DFT results

compound & symmetry & case & theory & remark & result \\
\hline
hexagonal TiBaO$_3$ & - & substitutional silver impurity at the titanium site (site 1 of 2), 1-in-6 replacement & AM05 & - & net spin magnetic moment per cell 1 Bohr magnetons; maximum spin magnetic moment on a single atom 0.311 Bohr magnetons \\
Ni$_2$GeO$_4$ & Fd$\bar{3}$m & substitutional boron impurity at the germanium site, 1-in-4 replacement & PBEsol+SOC & doubtful: the moment doesn't fit the electron count, so bands are partly filled on this k-mesh & net spin magnetic moment per cell 16.38 Bohr magnetons; maximum spin magnetic moment on a single atom 1.555 Bohr magnetons; magnitude of the largest atomic orbital magnetic moment 0.139 Bohr magnetons \\
Zn$_6$HgCdSe$_8$ & P$\bar{4}$2m & substitutional antimony impurity at the zinc site (site 1 of 3), 16.7% Sb doping & vdW-DF-cx & - & net spin magnetic moment per cell 0.949 Bohr magnetons; maximum spin magnetic moment on a single atom 0.504 Bohr magnetons \\
beta-TeO$_3$ & - & substitutional phosphorus impurity at the tellurium site, 1-in-8 replacement & GGA-PBEsol & - & net spin magnetic moment per cell 0.999 Bohr magnetons; maximum spin magnetic moment on a single atom 0.136 Bohr magnetons \\